Simulation summary

[r2SCAN with HSE06 band edges] NiTa on an a-ZrO2 substrate (remark: a learned potential made the glass; doubtful): hole barrier = 3.932 eV
[r2SCAN with HSE06 band edges] crystalline Re3W on an a-HfO2 substrate, with 4.5 O/nm² at the interface (remark: a learned potential made the glass; doubtful): hole barrier = 3.457 eV
[r2SCAN with HSE06 band edges] crystalline Hf3AlN4 on an a-ZrO2 substrate, with 4.5 O/nm² at the interface (remark: a learned potential made the glass; doubtful): hole barrier = 4.195 eV
[r2SCAN with dielectric-dependent hybrid r2SCAN band edges] Si (001)/a-Y2O3 interface (remark: a learned potential made the glass; this method failed its lab check): hole barrier = 3.19 eV, photoemission threshold = 2.59 eV; vs measured: the interface of Si with Y2O3: valence band offset 1.6 eV (in size, film, XPS)
[r2SCAN with hybrid band edges] 4H-SiC/a-Zn0.6Zr0.4O1.4 interface (remark: a learned potential made the glass): hole barrier = 1.892 eV
[r2SCAN with HSE06 band edges] crystalline VWN2 on an a-Al2O3 substrate (remark: a learned potential made the glass; doubtful): hole barrier = 4.643 eV
[r2SCAN with HSE06 band edges] largely disordered Zn3Os on amorphous HfO2 with 4.5 O/nm² between them (remark: a learned potential made the glass; doubtful): hole barrier = 3.323 eV
[r2SCAN with HSE06 band edges] crystalline Ir3Zr on an a-HfO2 substrate, with 2 O/nm² at the interface (remark: a learned potential made the glass; doubtful): hole barrier = 3.43 eV